DFT results

zincblende BN by r2SCAN+D3 -> theoretical bandgap energy 5.01 eV; vs observed: band gap 6.1 eV (cubic)
inverse spinel NiFe2O4 in Imma, orthorhombic by BEEF-vdW -> spin moment at the Ni site 1.44 μB, spin moment at the Fe site 3.64 μB; vs observed: NiFe2O4 (Fd-3m): ordered moment 2.22 μB (for Ni, octahedral site, neutron diffraction); NiFe2O4 (inverse spinel, Fd-3m): ordered moment 4.86 μB (for Fe, tetrahedral A site, neutron diffraction)